First-principles data

r2SCAN run on NbNi4B2 (Cmmm) finished: volume = 9.8 Å³ per atom
r2SCAN run on Ta5GaB2 (I4/mcm) finished: mean Bader basin volume (Ta) = 15.0 Å³, mean Bader basin volume (Ga) = 16.9 Å³, mean Bader basin volume (B) = 11.1 Å³
r2SCAN+rVV10 run on C5H4ClNO2 (P2_1/c) finished: electron mass (at 24° from [101]) = 2.2 m_e, electron mass (along b) = 12 m_e, electron mass (along [10−1]) = 16 m_e
r2SCAN+rVV10 run on BiHfSe (P3m1) finished: colour CIELAB (L*) = 76, colour CIELAB (a*) = -1, colour CIELAB (b*) = 10, colour CIELAB (C*) = 10